Simulation summary

At the hybrid DFT (HSE06) level, F in an interstitial position neighboring F at the O position in InGaZnO4 (space group P2/m, monoclinic) (ordered-cation model, O site with local environment Ga×2, Zn×2, mean 1.99 Å, N↑ − N↓ equivalent to 1 μB at q = +1 and 0 μB at q = 0) (remark: such values missed their lab check) shows an effective phonon energy (charge +1, along the +1/0 configuration coordinate) of 22 meV, a relaxation energy (charge 0, from the geometry of charge +1) of 1.59 eV, a Huang Rhys factor (charge 0, from the geometry of charge +1) of 46, an effective phonon energy (charge 0, along the +1/0 configuration coordinate) of 31 meV and an emission width at 0 K (electron capture at charge +1) of 0.55 eV. At the HSE06-D3(BJ)//r2SCAN+rVV10 level, the reaction SiH2(NHtBu)2 → SiH2(NHtBu)* + NHtBu* (dissociative adsorption) on bare α-Al2O3(0001) (1.37 nm² cell) (remark: r2SCAN+rVV10 missed its lab check on barriers; other bonds change too) shows a reverse barrier of 1.00 eV. According to r2SCAN+rVV10, the etch step (*O)3Si(OH) + HF(g) + HF(g) → (*O)2SiF(OH) + *OH + HF(g) (HF breaking the Si-O back bond, with a second HF as the proton's relay) on α-quartz SiO2(10-10) with 7.6 vicinal silanols per nm² (1.31 nm² cell) (remark: this method missed its lab check on barriers; a better way to the gas may need less) has an overall barrier (largest rise from any state to a later one, desorption included) of 2.50 eV. According to HSE06 at r2SCAN's lattice, a vacant Ga site neighboring S at the N position in GaN (charge -2, Cs symmetry, local vibrational mode: the 3rd highest of 4, in a phonon gap) (remark: its lab check passed, but had no case like this) has a harmonic wavenumber of 392 cm-1. According to r2SCAN+rVV10 in VASP, F2/wz-ZnO(10-10), hydroxylated (terminal OH: 3.0 nm⁻², bridging OH: 3.0 nm⁻², H2O: 3.0 nm⁻²) (undissociated, 0.75 molecules/nm²) (remark: not checked against measurements; at best metastable, as a reacted form is lower in r2SCAN+rVV10) has an adsorption energy (negative if bound) of -0.26 eV. According to r2SCAN+rVV10 on rescaled rev-vdW-DF2 geometries, interstitial F in the subsurface of Si-terminated ZrSi2(021) (axes c < a < b, the most weakly bound atom of an adsorbed layer of 9.8 F atoms/nm² (6 per cell), with the others left on the surface, most stable site 2.58 to 5.16 Å deep) (remark: the same calculation in rev-vdW-DF2 missed its lab check on pure metals) has an energy relative to F on the surface of 2.86 eV. At the HSE06 on r2SCAN geometries level, a Zn atom (neighbours O at 1.97, 2.04, 2.09 and 2.25 Å; H at 1.73 Å; nearest metal Zn at 3.16 Å; 1.73 Å from the defect) at interstitial H (charge -1; as H on metal; nearest metals Zn at 1.7 Å, In at 2.0 Å, Ga at 3.0 Å, In at 3.3 Å and Zn at 3.4 Å) in amorphous InGaZnO_x (In/Ga/Zn molar ratio 3/2/1) (remark: such values missed their lab check; a learned potential made the glass; usually not the lowest form at this charge; includes a lasting rearrangement of the glass; the sign means little, as η is near 1) shows a quadrupole coupling C_Q of ⁶⁷Zn of -7.4 MHz and a field-gradient asymmetry η of 1. According to r2SCAN+rVV10 on r2SCAN geometries, decohesion at a (100) layer of tellurium atoms substituting for copper in Cu (space group Fm-3m, cubic) (Te areal density 3.92 nm⁻², i.e. 1 per 4 in-plane primitive cells, uncharged cell, interlayer spacing 1.79 Å at the cut) (remark: not checked against measurements) has a change in the rigid work of separation per Te atom (from the pure crystal's) of -1.86 eV, a peak traction (in rigid separation, estimated at r2SCAN's peak opening) of 17.4 GPa and a relative change in the peak traction (from the pure crystal's, estimated at r2SCAN's peak opening) of -30.9 %. According to LAK on r2SCAN geometries, an O atom (bonded to 1 In and 2 Ga; 3.05 Å from the defect) at an O vacancy holding one H (charge -1; as H on metal; the missing O was bonded to 1 In and 2 Ga; nearest metals Ga at 1.3 Å, Ga at 2.0 Å, In at 2.2 Å, Ga at 3.5 Å and Ga at 3.6 Å) in a-InGaO (In:Ga = 1:5) (remark: such values missed their lab check; a learned potential made the glass; metals trap two of the electrons, and in HSE06 such forms are almost never as stable as charge +1; the sign means little, as η is near 1) has a quadrupole coupling C_Q of ¹⁷O of 4.92 MHz. According to DFT (r2SCAN), an O atom (bonded to 2 Ga and 1 Zn; 3.47 Å from the defect) at interstitial H (charge +1; as a hydroxyl; nearest metals Zn at 2.4 Å, In at 2.7 Å, In at 2.8 Å, Zn at 2.9 Å and Ga at 3.2 Å) in amorphous InGaZnO_x (In/Ga/Zn molar ratio 1/4/1) (remark: such values missed their lab check; a learned potential made the glass) has a quadrupole coupling C_Q of ¹⁷O of 5.04 MHz and a field-gradient asymmetry η of 0.33. At the DFT (r2SCAN) level, vacancy-assisted Rh migration in NbC (space group Fm-3m, cubic) (substituting for Nb, as a complex with a vacant Nb site) (remark: not checked against measurements; activation energies built on it missed their lab check) shows a migration barrier (in all three dimensions) of 4.30 eV and a top of the highest hop in which the guest moves (above the lowest guest-vacancy pair) of 2.22 eV. According to r2SCAN+rVV10, Nb at the Bi position in rhombohedral Bi2Se3 (remark: the spin is unsure) has a unpaired electrons (charge +2) of 0.0, a unpaired electrons (charge +1) of 1 and a local moment on the Nb atom (charge +1, in its PAW sphere) of 0.75 μB. At the ωB97M-V/SMD//B3LYP-D4 level, Si(CH2Cl)(CH3)2-OSiH3 (cluster model of a silylated oxide or low-k film) undergoing Si-O bond cleavage by H3PO4 in water (reactants plus 3 explicit H2O, etchant conc. 1 M, direct non-adduct route) (remark: this method missed its lab check) shows a Gibbs energy barrier at 25 °C (largest rise from the reactants or any minimum reached first) of 103.0 kJ/mol, a log10 of the Eyring rate per bond in s⁻¹ (25 °C, 1 mol/L of etchant) of -5.2 and a log10 of the second-order Eyring rate constant per bond in L mol⁻¹ s⁻¹ (25 °C, dilute limit) of -5.2. According to optB88-vdW//rev-vdW-DF2, the reaction SiH2I2* → SiHI2* + H* on Si-terminated IrSi(011) (axes b < a < c) precovered with 2.5 CH2CHCH2 per nm² (periodic surface cell of 1.57 square nanometres) (remark: the same calculation in rev-vdW-DF2 missed its lab check on clean surfaces' barriers; it may split as it lands) has an activation barrier from the adsorbed reactant of 0.30 eV. At the hybrid DFT (HSE06) level, Re at the Y position in YAl3N4 (space group Cm, monoclinic) (alloy with an ordered atomic arrangement) shows a distance from the Re atom to its nearest neighbour, N (charge +1) of 1.89 Å, a displacement of the Re atom from the lattice site (charge +1) of 0.24 Å, a distance from the Re atom to its nearest neighbour, N (charge 0) of 1.95 Å, a displacement of the Re atom from the lattice site (charge 0) of 0.21 Å, a distance from the Re atom to its nearest neighbour, N (charge -2) of 1.81 Å and a displacement of the Re atom from the lattice site (charge -2) of 0.61 Å. According to HSE06 ΔSCF on r2SCAN+rVV10 geometries, an O atom (bonded to H, and to Si of the surface) of intact adsorbed OH on Si(100)-(2×1) with the dangling bond of every dimer atom saturated by one H (surface coverage 0.85 nm⁻²) (remark: its lab check passed, but had no case like this; a bond of the surface opens) has a core-level O 1s binding energy (from the vacuum level of the adsorbate-free surface, calibrated to one measured line) of 536.77 eV. At the HSE06 + one-dimensional multiphonon theory level, W at the Ge position in rutile GeO2 (μ_tot(q = +2) = 0 μB, μ_tot(q = +1) = 1 μB) (remark: other routes probably dominate; such values missed their lab check badly, and real capture can be far faster) shows a direct multiphonon capture cross-section at 300 K (electron capture at charge +2) of 4.9e-19 cm², a direct multiphonon capture cross-section at 150 K (electron capture at charge +2) of 4.5e-19 cm², a direct multiphonon capture cross-section at 450 K (electron capture at charge +2) of 1e-18 cm², a direct multiphonon capture coefficient at 300 K (electron capture at charge +2) of 1.1e-11 cm³/s and an activation energy of the capture cross-section near 300 K (electron capture at charge +2) of 0.03 eV. According to HSE06-D3(BJ)//r2SCAN+rVV10 with a ωB97M-V cluster correction, the etch step (*C)2(*CH)CH + Br(g) → (*C)2(*CH)C• + HBr(g) (Br• taking H) on diamond(100)-(2×1), with one H on each dimer atom (1.01 nm² cell) (remark: not checked against measurements; the gas has taken charge in one state, which semilocal DFT tends to put too low; without the halogen atom's spin-orbit coupling) has an adsorption energy before reaction (negative if bound) of -0.43 eV. At the r2SCAN ΔSCF on HSE06 geometries level, a Ga atom (bonded to 3 N at 1.95 to 2.00 Å; 1.9 Å from the defect's centre; 0.9 Å into the GaN from the interface at the Ga face (0001) of GaN) at an N vacancy (charge 0; spin moment 1 μB; 1.6 Å into the GaN from the interface at the Ga face (0001) of GaN) in a stack of pseudomorphic Al0.25Ga0.75N on GaN(0001) (remark: atoms' shifts narrowly missed their lab check; one small model of the interface; the alloy is an ordered stand-in; the mean of any spin-split line) shows a core-level Ga 2p binding-energy shift (relative to the same atom without the defect) of -0.25 eV. At the PBEsol on HSE06 geometries level, Rh on Ga's site in β-Ga2O3 (space group C2/m) (charge +1, spin 1/2, on the Ga site with 6 O at a mean 2.00 Å, about Cs symmetry, nucleus: Ga with 6 O at 1.92 to 2.10 Å, 3.08 Å from the atom with the most spin, mean of 2 alike) shows a quadrupole coupling eQVzz/h of ⁶⁹Ga of 12.1 MHz and a net spin on the atom (in its Voronoi cell) of -0.001 electrons. According to HSE06 on r2SCAN geometries, a Zn atom (with a share of the trapped electrons; neighbours O at 1.94, 1.97 and 2.04 Å; nearest metal In at 2.66 Å; 1.74 Å from the defect) at an O vacancy (charge 0; the missing O was bonded to 2 In, 1 Ga and 1 Zn; nearest metals Zn at 1.7 Å, In at 2.1 Å, In at 2.1 Å, Ga at 2.5 Å and In at 3.3 Å) in amorphous In-Ga-Zn oxide (In:Ga:Zn = 1:2:1) (remark: such values missed their lab check; a learned potential made the glass; the sign means little, as η is near 1) has a quadrupole coupling C_Q of ⁶⁷Zn of -9.6 MHz and a field-gradient asymmetry η of 0.96. At the LAK on r2SCAN geometries level, a Zn atom (bonded to 4 O; 2.87 Å from the defect) at an O vacancy (charge +2; the missing O was bonded to 1 In and 3 Zn; nearest metals Zn at 2.4 Å, In at 2.4 Å, Zn at 2.5 Å, Zn at 2.7 Å and Zn at 2.9 Å) in a-InZnO (In:Zn = 1:3) (remark: such values missed their lab check; a learned potential made the glass) shows a quadrupole coupling C_Q of ⁶⁷Zn of 31.9 MHz. According to r2SCAN+rVV10, Y/V co-substituted Hf0.5Zr0.5O2 (monoclinic, P21/c) with cation fractions of 9.38% and 9.38%, respectively (σ = 0, single SQS configuration, Hf13Zr13Y3V3O64) (remark: not checked against measurements; the polar phase is strongly distorted) has an energy relative to the polar Pca21 phase of -8.2 meV per formula unit. At the LAK with a full core hole on r2SCAN geometries level, an O atom (neighbours Ga at 1.79 Å (which has 4 O), Zn at 1.87 Å (4 O), Zn at 1.93 Å (4 O)) in amorphous Ga-Zn oxide (Ga:Zn = 1:2) (defect-free, quenched sample 2, 1 eV broadening, energy scale calibrated to ZnO's measured peak) (remark: such values missed their lab check; a learned potential made the glass) shows an onset of the O K-edge absorption (where the cross-section reaches 0.25 Mb) of 532.29 eV, a centroid of the O K-edge absorption (over 528 to 548 eV) of 538.61 eV, a peak energy of the O K-edge absorption (1st of 2 peaks) of 535.3 eV and a peak energy of the O K-edge absorption (2nd of 2 peaks) of 544.2 eV. At the ωB97X-D3(BJ) level, the reactant complex (RC) of WO2Cl2 + CH3C(O)OH → WO2(CH3C(O)O)Cl + HCl, a gas-phase protolysis (singlet state) shows an entropy at 298 K and 1 bar relative to the separated reactants of -171.6 J/(mol K), a O-H distance (additional bond between the two reactants) of 1.62 Å, a O-H Mayer bond order (additional bond between the two reactants) of 0.12 and a total Hirshfeld charge on the first reactant's atoms of -0.21 e. According to rev-vdW-DF2, the reaction MoH2Cp2(g) + 3 SiH3Cl(g) → MoSi2(s) + cyclo[CH(SiCl3)CHCHCHCH](g) + CpH(g) + 5 H2(g) (remark: this method missed its lab check, putting depositions too far uphill) has an electronic reaction energy of -1.90 eV, a reaction free energy with each gas at 1 bar (200 °C) of -3.52 eV, a reaction free energy with each gas at 1 bar (300 °C) of -3.83 eV and a reaction free energy with each gas at 1 bar (400 °C) of -4.15 eV. At the ωB97X-D3(BJ) level, the gas-phase reaction WOF4 + CH3CH2OH → WO(CH3CH2O)F3 + HF shows a W-O distance (new bond in the first product) of 1.85 Å, a W-O Mayer bond order (new bond in the first product) of 1.19, a Hirshfeld charge on the W in the first product of 0.93 e, a H-F distance (new bond in the second product) of 0.93 Å and a H-F Mayer bond order (new bond in the second product) of 0.97. According to a mean-field microkinetic model on r2SCAN+rVV10//rev-vdW-DF2 (worse than guessing on published processes), thermal ALD TiSi2 (substrate: C49-TiSi2(021) with a < c < b, termination: Si, pulse order: TiF4, SiH4) (doses: 10 Pa for 2 s then 100 Pa for 10 s, with 5 s purges) (remark: this model missed its lab check; some by-products' volatility is assumed; self-limited growth; the amount may depend on the film's assumed reach; the outcome rests on a by-product's vapour pressure, which is very unsure) has a net Si growth per cycle (400 °C) of 20 atoms/nm² and a net Ti growth per cycle (400 °C) of 10 atoms/nm². According to PBEsol on r2SCAN geometries, beryllium impurity atoms dissolved in Ni2Si (space group Pnma, orthorhombic) (chemical potentials bounded by the elemental phases or spontaneous vacancy formation, competing compounds not considered) (remark: not checked against measurements) has an equilibrium activation energy of diffusion as an interstitial, from its most stable site (Ni-rich) of 4.14 eV and an equilibrium activation energy of diffusion as an interstitial, from its most stable site (Si-rich) of 2.98 eV. At the RPBE level, GaSb (space group F-43m, cubic) (under (111)[11-2] shear, all other stress components relaxed) (remark: not checked against measurements) shows an engineering shear strain at the peak stress of 28 %. At the ωB97X-D3(BJ) level, the product complex for the gas-phase protonolysis reaction Pt(NH2)3F3 + NH3 → Pt(NH2)4F2 + HF (singlet state) (remark: spin-contaminated) shows a H-F distance (bond that the reaction forms) of 0.99 Å and a H-F Mayer bond order (bond that the reaction forms) of 0.79. At the optB86b-vdW on r2SCAN geometries level, vacancy-assisted In migration in Ni2Al3 (space group P-3m1, trigonal) (substitutional on the Al site, paired with an Al vacancy, chemical potentials limited by the elemental phases or spontaneous vacancy formation, competing compounds neglected) (remark: the same calculation in r2SCAN missed its lab check; an upper bound; diffusion in real samples may be far faster) shows an activation energy of diffusion with equilibrium vacancies (Ni-rich) of 2.48 eV and an activation energy of diffusion with equilibrium vacancies (Al-rich) of 3.51 eV.